r2SCAN+rVV10 predicts that the (100) surface plane of AlCdAg2CsS4 in P2/c (remark: may be polar) has a surface energy of 0.43 J m⁻². DFT-r2SCAN gives B2 CoAl in Pm-3m a spin polarization of the current (negative for minority spin) of 0.00 %, a minimum directional plasma frequency of 4.24 eV, an ω_p (maximum over directions) of 4.24 eV, a ρ_0λ of 19.5 10⁻¹⁶ Ω m², a ρλ along the best axis of 19.5 10⁻¹⁶ Ω m² and a worst-axis ρλ product of 19.5 10⁻¹⁶ Ω m². DFT-r2SCAN predicts that Ga3Ni2Li2 in R-3m has a volume per atom of 12.6 Å^3/atom. r2SCAN+rVV10 predicts that the (112) surface of Sr2PdHO2 in Immm has a surface energy of 0.93 J m⁻². DFT-r2SCAN gives AgCa2N in R-3m an E_f of -0.66 eV per atom. DFT-r2SCAN gives the (10-11) surface plane of Ni18Ge7Si2 in R3m (another cut, no spin) a surface energy of 1.62 J m⁻². rev-vdW-DF2 gives YCI in C2/m a ρ_calc of 5.17 g/cm3, a formation energy with respect to competing phases of -34 meV/atom and a density of states at the Fermi level of 0.29 per eV per atom. DFT-r2SCAN gives the (11-24) surface plane of CaSb2O6 in P63/mcm a surface energy of 1.13 J m⁻². DFT-r2SCAN gives the (113) surface of Hf8CuAu3 in P4/mmm a surface energy of 1.83 J m⁻². DFT-r2SCAN predicts that Pb3Sn7O20 in Cmmm has a ρ_calc of 7.73 g/cm3, a formation energy with respect to competing phases of 10 meV/atom and a cohesive energy (E_coh) of 4.48 eV per atom. r2SCAN+rVV10 predicts that BiAu2YPr4 in I4/mcm has an E_f of -0.78 eV per atom. DFT-r2SCAN gives Co6Sc8KTe2 in P4/mmm a K_0 of 49 GPa.